Calculated properties

MgCd3Te3Se (R3m, #160) was studied in r²SCAN, where its transverse speed of sound in a polycrystal equals 1.664 km/s and its elastic Debye temperature equals 173.4 K.
MnPd4Pt (C2/m) was studied in PET-OMat-S (machine-learned potential) (remark: not the ground state), where its transverse speed of sound in a polycrystal equals 2.035 km/s and its elastic Debye temperature equals 273.9 K.
Cd2ZnHg5S2Te6 (Cm) was studied in Stillinger-Weber (force field), where its transverse speed of sound in a polycrystal equals 1.579 km/s and its elastic Debye temperature equals 168.7 K.
Within PET-MAD-S 1.6 (machine-learned potential), Fr3CsH4O4 (P1, #1) is found to have a transverse speed of sound in a polycrystal of 1.476 km/s and an elastic Debye temperature of 181.1 K.
Within r²SCAN, LiAl2Pt3Pd6 (C2/m, #12) is found to have a transverse speed of sound in a polycrystal of 2.185 km/s and an elastic Debye temperature of 300.2 K.
Within GGA-PBEsol, Pb5SnTe6 (C2/m) is found to have a transverse speed of sound in a polycrystal of 1.861 km/s and an elastic Debye temperature of 191.5 K.
Within PET-OMat-S (machine-learned potential), CsRb3KNaAs2 (P3m1, #156) is found to have a transverse speed of sound in a polycrystal of 1.171 km/s and an elastic Debye temperature of 113.4 K.
FeCu3Sb4Te4 (Pm, #6) was studied in PET-OMat-S (machine-learned potential) (remark: not the ground state), where its transverse speed of sound in a polycrystal equals 1.525 km/s and its elastic Debye temperature equals 165.8 K.
Within PET-OMat-S (machine-learned potential), KNa2Au3C6 (C2/m, #12) is found to have a transverse speed of sound in a polycrystal of 1.978 km/s and an elastic Debye temperature of 237.7 K.
Within GGA-PBEsol, V2CoNi2Si4 (P3m1, #156) is found to have a transverse speed of sound in a polycrystal of 3.502 km/s and an elastic Debye temperature of 494.8 K.
FeCo2NiPd (P-1, #2) was studied in EAM (force field), where its transverse speed of sound in a polycrystal equals 2.351 km/s and its elastic Debye temperature equals 343.6 K.
Within EAM (force field), Ti2MoWAg6Al6 (Fmmm, #69) is found to have a transverse speed of sound in a polycrystal of 1.905 km/s and an elastic Debye temperature of 247.9 K.
Within r²SCAN, Mg2CdHgSe4 (Cm, #8) is found to have a transverse speed of sound in a polycrystal of 1.776 km/s and an elastic Debye temperature of 196.8 K.
Sc3TiCo16Au4 (P-43m, #215) was studied in SevenNet-0 (machine-learned potential), where its transverse speed of sound in a polycrystal equals 2.063 km/s and its elastic Debye temperature equals 292.2 K.
GaAlSTeSe (P1, #1) was studied in r²SCAN, where its transverse speed of sound in a polycrystal equals 2.223 km/s and its elastic Debye temperature equals 245.0 K.
Cd5SeS2Te2 (Cm, #8) was studied in Stillinger-Weber (force field), where its transverse speed of sound in a polycrystal equals 2.247 km/s and its elastic Debye temperature equals 242.7 K.
Within GGA-PBEsol, RhNi4Cu4 (I4/mmm) is found to have a transverse speed of sound in a polycrystal of 2.833 km/s and an elastic Debye temperature of 423.4 K.
Within MACE-MPA-0 (machine-learned potential), Rb2Li2Zn2Te3S (C2, #5) is found to have a transverse speed of sound in a polycrystal of 1.546 km/s and an elastic Debye temperature of 166.2 K.
Within HSE, AlB2AsPSb (Cm, #8) is found to have a transverse speed of sound in a polycrystal of 4.213 km/s and an elastic Debye temperature of 534.8 K.
Within r²SCAN, Zr2WSi2 (P4/mbm, #127) is found to have a transverse speed of sound in a polycrystal of 3.755 km/s and an elastic Debye temperature of 481.6 K.
Au2Cu2Al3InTe8 (C2, #5) was studied in PET-OMat-S (machine-learned potential), where its transverse speed of sound in a polycrystal equals 1.763 km/s and its elastic Debye temperature equals 188.8 K.
Within PET-OMat-S+D3(BJ) (machine-learned potential), Mg2ZnAl3Sb3Te3 (Cm, #8) is found to have a transverse speed of sound in a polycrystal of 2.199 km/s and an elastic Debye temperature of 235.0 K.
Within PET-OMat-S (machine-learned potential), K6Na6Bi3Sb (Cm, #8) is found to have a transverse speed of sound in a polycrystal of 1.404 km/s and an elastic Debye temperature of 138.3 K.
Within PET-OMat-S (machine-learned potential), Ni8SiGe7 (R3, #146) is found to have a transverse speed of sound in a polycrystal of 1.765 km/s and an elastic Debye temperature of 253.6 K.